1. CaSn2Te3, thin film exposing the (001) face, approximately 13 Å thick, {110} in cubic notation, with selenium replacing the outermost tellurium: HISS ionization energy 5.61 eV
2. HfTiSnS6 (Cm, No. 8), two-dimensional crystal, 1-layer slab: rVV10 (remark: doubtful) ionization energy 6.58 eV
3. ZrSnSe4 (P2_1/m, No. 11), two-dimensional crystal, 1-layer slab: HSE12s ionization energy 6.50 eV
4. Ge3SeTe2 (P3m1), (11-20) surface, 4.1 Å film: LDA ionization energy 5.10 eV
5. PbVAsO6 (P312), (11-20) surface, 5.0 Å film: PBEsol ionization energy 7.76 eV
6. Ca2NbN3 (C2/c, No. 15), (001)-oriented surface, 7.9 Å thick film: PBEsol ionization energy 3.61 eV
7. Pb2CdSeTe2 (P3m1, No. 156), (11-20)-oriented surface, 6.6 Å thick film: WC ionization energy 4.80 eV
8. ScMoO4F (C2/m, No. 12), (110)-oriented surface, 10.5 Å thick film: HSE06 ionization energy 9.85 eV